First-principles data

compound  space group  system  method  remark  specific surface energy [J/m2]
(011) C4S2F12 surface  P2_1/c  -  r2SCAN+rVV10  -  0.11
Au9Si2O8(NO3)  P1  (11-1) surface plane  DFT (r2SCAN)  -  0.07
(110) zinc blende cadmium(II) telluride surface  -  -  r2SCAN+rVV10  -  0.37
(11-20) Hf6OsBi2 surface  P-62m  -  DFT (r2SCAN)  -  1.37
(110) MgCd2S3 surface  Cmc2_1  -  r2SCAN+rVV10  -  0.60
(101) AgCd2AlS4 surface  I-42m  -  r2SCAN+rVV10  may be polar  0.82
(110) Ruddlesden-Popper barium orthoplumbate surface  -  -  r2SCAN+rVV10  -  0.92
(102) Pd4GaSi surface  Pnma  -  DFT (r2SCAN)  -  1.51
(010) NaScP2S6 surface  Fdd2  -  DFT (r2SCAN)  -  0.33
(100) lithium tetrabromopalladate surface  C2/m  -  r2SCAN+rVV10  perhaps lowered by a distortion  0.30
(110) In2SnSe surface  I-42d  -  r2SCAN+rVV10  -  0.49
(210) CdSiN2 surface  Pna2_1  -  r2SCAN+rVV10  -  2.05
(120) Zr2Ti3Ge4 surface  Pnma  -  DFT (r2SCAN)  -  1.95
(001) BaTi4O6 surface  P4/mmm  -  DFT (r2SCAN)  -  1.24
LiCa2FeN2  P42/mnm  (101) surface  DFT (r2SCAN)  may be polar  1.12
(001) Sn5Se7 surface  C2/m  -  DFT (r2SCAN)  -  0.11
Ca12Be17O29  F-43m  (100) surface  DFT (r2SCAN)  may be polar  1.90
(010) Mg11Zn24BeO36 surface  Fmm2  -  DFT (r2SCAN)  -  1.22
(10-10) Cu3Sn surface  P6_3/mmc  -  DFT (r2SCAN)  -  0.93
Ca3MgTi8F40  Cm  (010) surface  DFT (r2SCAN)  perhaps lowered by a distortion  0.26
(102) Mg2AgGa3 surface  Pmm2  -  DFT (r2SCAN)  -  0.69
(010) FeCo6Ga5 surface  Cmmm  -  DFT (r2SCAN)  -  1.46
(121) HfVIr surface  Imma  -  DFT (r2SCAN)  -  2.72
(310) ordered Ga0.75Al0.25P surface  P-43m  -  r2SCAN+rVV10  -  1.32
(100) spinel zinc gallium oxide surface  Fd-3m  another cut  DFT (r2SCAN)  may be polar  1.89
Ca2Pd4As3  I-4m2  (001) surface  DFT (r2SCAN)  -  0.86
Ag2PbHgSe2S2  C2  (10-1) surface  r2SCAN+rVV10  -  0.43
(311) rock salt gallium monotelluride surface  Fm-3m  -  DFT (r2SCAN)  -  0.30
(102) Mn3Co4Al surface  I4/mmm  -  DFT (r2SCAN)  -  2.63
(100) zircon-type terbium orthoarsenate surface  -  -  DFT (r2SCAN)  -  0.72
(114) SrMg3Zn12Te16 surface  I-4m2  -  DFT (r2SCAN)  -  0.28
NdMgGa  P-62m  (20-21) surface  DFT (r2SCAN)  -  1.16